1. 2H-WS2 (P63/mmc) with Mo on 4.17% of the W sites (7.7×10²⁰ cm⁻³), bulk layered crystal, periodic array of neutral dopants, at the undoped r2SCAN+rVV10 lattice, no spin-orbit coupling: r2SCAN on r2SCAN+rVV10 geometries (remark: not checked against measurements) energy of the conduction valley at 0.25 of the way from K to H relative to the band edge (undoped host) 0.168 eV, change on doping in the energy of the conduction valley at 0.25 of the way from K to H relative to the band edge 0.006 eV
2. hexagonal 2H-MoSe2 (P63/mmc) with Se sites 1% occupied by N (3.2×10²⁰ dopants/cm³), layered crystal in bulk form, neutral dopant superlattice, r2SCAN+rVV10 cell parameters of the undoped host, SOC excluded: LAK on r2SCAN+rVV10 geometries (remark: not checked against measurements; its carriers are neither clearly free nor bound) energy of the conduction valley at 0.25 of the way from K to H relative to the band edge (undoped host) 0.172 eV, change on doping in the energy of the conduction valley at 0.25 of the way from K to H relative to the band edge -0.050 eV, depth of the valence valley at K below the valence band edge (undoped host) 0.313 eV